Simulation summary

| formula | symmetry | case | method | remark | result |
|---|---|---|---|---|---|
| c-BN | - | argon diffusing interstitially, path: the lowest for long-range travel, charge 0 | r2SCAN meta-GGA | a rival form or path lies close; not checked against measurements | E_m(ΔV/V_0 = -1.5%, hydrostatic strain) 1.162 eV; E_m(ΔV/V_0 = +1.5%, hydrostatic strain) 1.106 eV; migration energy at -2% biaxial strain in the (001) plane for the most favorable orientation 1.073 eV; migration energy at +2% biaxial strain in the (001) plane for the most favorable orientation 0.815 eV; E_m under [110] uniaxial stress at -1% strain (most favourable orientation) 1.186 eV; E_m under [110] uniaxial stress at +1% strain (most favourable orientation) 1.213 eV |
| corundum (Al2O3) | - | platinum diffusing interstitially, path: the lowest for long-range travel, charge 0 | r2SCAN meta-GGA | depends on the cell's size; a rival form or path lies close; not checked against measurements | E_m(ΔV/V_0 = -1.5%, hydrostatic strain) 1.213 eV; E_m(ΔV/V_0 = +1.5%, hydrostatic strain) 1.242 eV; E_m at -2% biaxial (001) in-plane strain 1.355 eV; E_m at +2% biaxial (001) in-plane strain 1.189 eV; E_m under [100] uniaxial stress at -1% strain (most favourable orientation) 1.211 eV; E_m under [100] uniaxial stress at +1% strain (most favourable orientation) 1.162 eV |
| sphalerite TeZn | - | fluorine diffusing interstitially, path: the lowest for long-range travel, charge -1 | r2SCAN meta-GGA | not checked against measurements | E_m(ΔV/V_0 = -1.5%, hydrostatic strain) 0.924 eV; E_m(ΔV/V_0 = +1.5%, hydrostatic strain) 0.937 eV; migration energy at -2% biaxial strain in the (001) plane for the most favorable orientation 0.847 eV; migration energy at +2% biaxial strain in the (001) plane for the most favorable orientation 0.811 eV; E_m under [110] uniaxial stress at -1% strain (most favourable orientation) 0.915 eV; E_m under [110] uniaxial stress at +1% strain (most favourable orientation) 0.860 eV |
| cubic Y2O3 | Ia-3 | Co migration by the interstitial mechanism, path: the lowest for long-range travel, charge +1 | r2SCAN meta-GGA | the supercell may bias an open shell's anisotropy; not checked against measurements | E_m(ΔV/V_0 = -1.5%, hydrostatic strain) 1.125 eV; E_m(ΔV/V_0 = +1.5%, hydrostatic strain) 1.049 eV; migration energy at -2% biaxial strain in the (001) plane for the most favorable orientation 1.074 eV; migration energy at +2% biaxial strain in the (001) plane for the most favorable orientation 0.982 eV; E_m under [110] uniaxial stress at -1% strain (most favourable orientation) 1.047 eV; E_m under [110] uniaxial stress at +1% strain (most favourable orientation) 1.046 eV |
| zinc-blende InP | F-43m | Ga migration by the interstitial mechanism, path: the lowest for long-range travel, charge +3 | r2SCAN meta-GGA | this method missed its lab check | E_m(ΔV/V_0 = -1.5%, hydrostatic strain) 1.462 eV; E_m(ΔV/V_0 = +1.5%, hydrostatic strain) 1.338 eV; migration energy at -2% biaxial strain in the (001) plane for the most favorable orientation 1.392 eV; migration energy at +2% biaxial strain in the (001) plane for the most favorable orientation 1.287 eV; E_m under [110] uniaxial stress at -1% strain (most favourable orientation) 1.375 eV; E_m under [110] uniaxial stress at +1% strain (most favourable orientation) 1.367 eV |
| zinc-blende GaAs | F-43m | K migration by the interstitial mechanism, path: the lowest for long-range travel, charge +1 | r2SCAN meta-GGA | this method missed its lab check | E_m(ΔV/V_0 = -1.5%, hydrostatic strain) 1.355 eV; E_m(ΔV/V_0 = +1.5%, hydrostatic strain) 1.313 eV; migration energy at -2% biaxial strain in the (001) plane for the most favorable orientation 1.290 eV; E_m under [110] uniaxial stress at -1% strain (most favourable orientation) 1.280 eV; E_m under [110] uniaxial stress at +1% strain (most favourable orientation) 1.237 eV |
| rhombohedral AlLaO3 | - | manganese diffusing interstitially, path: the lowest for long-range travel along one line, charge 0 | r2SCAN meta-GGA | rough, as the host's stress is far from linear; a rival form or path lies close; the supercell may bias an open shell's anisotropy; not checked against measurements | E_m(ΔV/V_0 = -1.5%, hydrostatic strain) 2.322 eV; E_m(ΔV/V_0 = +1.5%, hydrostatic strain) 2.148 eV; E_m at +2% biaxial (001) in-plane strain 1.817 eV; E_m under [100] uniaxial stress at +1% strain (most favourable orientation) 2.015 eV |